First-principles data

With DFT (PBEsol), we obtain for a neutral bromine-on-sulfur antisite defect (Br_{S}) in LuSBr (Pmmn) (24-atom cell, from the pure elements) (remark: doubtful: it includes the strain energy of another functional's geometry) a defect formation enthalpy ΔHf of 1.4 eV. With hybrid DFT (HSE06), we obtain for Ti23PbAu8 (I-4m2) a N(E) within ~0.4 eV of EF of 0.664 states/eV per atom. Calculations on the (110) surface of Ca4Mg (I4/m) (13.6 Å film) with hybrid DFT (HSE06) (remark: doubtful: it includes the strain energy of another functional's geometry) yield a surface energy per unit area of 0.5 J/m². With HSE06+D3(BJ), we obtain for a substitutional chlorine impurity at the sulfur site (Cl_{S}) (site 3 of 5) in Zr2Sn3S5Se5 (P3m1) (1 in 15) (remark: doubtful: it includes the strain energy of another functional's geometry) a substitution energy of 0.0 eV. With r2SCAN+D3(BJ), we obtain for a neutral sulfur vacancy defect (v_{S}) (next to 2 Pt and 1 Ta) in TaPt2S2Se4 (Cm) (27-atom cell) a N(E) within ~0.4 eV of EF of 0.349 states/eV per atom. Calculations on the (101) surface of LaSc5Rh4 (P4/mmm) (12.6 Å film) with DFT (r2SCAN) yield a work function φ of 3.5 eV. Calculations on LaAuCu4 (F-43m) with WC yield a N(E) within ~0.4 eV of EF of 0.464 states/eV per atom. Calculations on a substitutional lanthanum impurity at the calcium site (La_{Ca}) (8-fold site) in Ca3RhZn3 (P-1) (1 in 12) with hybrid DFT (HSE06) yield a N(E) within ~0.4 eV of EF of 0.495 states/eV per atom. With HISS, we obtain for the (100) surface of TiMoVO6 (P42nm) (4.7 Å film) a computed energy gap of 0.0 eV. With DFT (r2SCAN), we obtain for a substitutional cobalt impurity at the niobium site (Co_{Nb}) in D022 niobium trialuminide (1 in 9) a substitution energy of 2.1 eV. With hybrid DFT (HSE06), we obtain for the (010) surface of Zr5In (Cmmm) (13.6 Å film) a computed energy gap of 0.0 eV. With hybrid DFT (HSE06), we obtain for a substitutional sulfur impurity at the fluorine site (S_{F}) in TlMnAlF6 (P312) (1 in 18) a lattice parameter a of 5.367 Å, a c-axis lattice parameter of 6.234 Å, an avg. dopant–NN distance of 2.236 Å and a ΔV/V (per-atom volumes) of 2.452 %. Calculations on a neutral Ba vacancy in Ba2CrNbO6 (Fm-3m) (40-atom cell, from the pure elements) with DFT (r2SCAN) (remark: not the ground state) yield a defect formation enthalpy ΔHf of 8.0 eV. With MS-PBEl, we obtain for the (11-20) surface of Zr4InC2S (P-6m2) (8.4 Å film) a work function φ of 2.9 eV. Calculations on TaCo (P6_3/mmc) with r2SCAN+rVV10 yield a computed energy gap of 0.0 eV. Calculations on a neutral zinc vacancy defect (v_{Zn}) in K2ZnTe2 (C2/c) (30-atom cell, from the pure elements) with PET-OMat-S+D3(BJ) (machine-learned potential) yield a defect formation enthalpy ΔHf of 2.2 eV. Calculations on the (001) surface of eta-AuSn4 (Ccce) (13.0 Å film) with DFT (PBEsol) yield a work function φ of 4.2 eV. With DFT (PBEsol), we obtain for the (110) surface of TiW (Cmme) (3.9 Å film) a work function φ of 4.0 eV. With hybrid DFT (HSE06), we obtain for the (11-20) surface of BaLa3 (R-3m) (11.2 Å film) a N(E) within ~0.2 eV of EF of 1.338 states/eV per atom. With PBEsol+DMFT, we obtain for Heusler MnFe2Si a highest long-lived on-site d-electron moment in the paramagnetic (PM) phase of 2.659 Bohr magnetons and a largest instantaneous d-shell moment m_inst of 3.006 Bohr magnetons. With hybrid DFT (HSE06), we obtain for the (110) surface of YScPt2 (Fm-3m) (9.5 Å film) a N(E) within ~0.2 eV of EF of 0.471 states/eV per atom. With PET-OMat-S (machine-learned potential), we obtain for a neutral interstitial carbon atom (C_{i}) in Ti2Ta5 (I4/mmm) (35-atom cell, Ta-rich) (remark: doubtful: the cell's symmetry or starting geometry may have kept it from a lower structure) a defect formation enthalpy ΔHf of -0.5 eV. Calculations on RbVOI4 (C2/m) with rev-vdW-DF2 (remark: doubtful) yield a volume per atom of 32 A^3/atom. With DFT (r2SCAN), we obtain for a neutral interstitial hydrogen atom (H_{i}) in InAl2N3 (Imm2) (54-atom cell) a largest host-atom relaxation distance of 0.247 Å.